Simulation summary

Ta2Si (I4/mcm), +1.5% biaxial strain in the (001) plane by PET-OMAD-S (machine-learned potential) (remark: without LO-TO splitting) → highest phonon wavenumber at q = 0 (without LO–TO splitting) 425 cm⁻¹
CaLaIrCu (P3m1) by PET-OMat-S (machine-learned potential) → G_VRH 23.13 GPa, isotropic Young's modulus in the Voigt–Reuss–Hill (VRH) scheme 61.67 GPa, elastic stiffness c11 90.23 GPa, elastic stiffness c12 45.58 GPa, elastic stiffness c13 42.68 GPa, elastic stiffness c33 115.2 GPa
tetragonal Al2MoPt (P4/mmm, No. 123) by r2SCAN → D(E) averaged from about 0.2 eV below to about 0.2 eV above E_F 0.681 states/eV per atom, ⟨v_F⟩ 3.193 10⁵ m/s
tetragonal NbO8ScSi2 (I-4m2, No. 119) by PET-OMat-S (machine-learned potential) → mean atomic volume 10.7 Å³/atom
cubic RhRu (Pm-3m, No. 221) by MS-PBEl → calculated band gap 0.00 eV
YPdAu4 (R3m) by WC (remark: doubtful: it includes the strain energy of another functional's geometry) → E_form -0.54 eV atom⁻¹
SnGeS4 (I-4) by LDA (remark: doubtful: it relaxed to a cell whose proportions differ from the given one's by over 8%) → mean atomic volume 23.6 Å³/atom
CuAgHgSnS4 (I-4), +1.5% biaxial strain in the (001) plane by PET-MAD-S 1.6 (machine-learned potential) → energy relative to the unstrained structure 1.630 meV atom⁻¹, average in-plane normal stress (+ tensile, − compressive) 0.762 GPa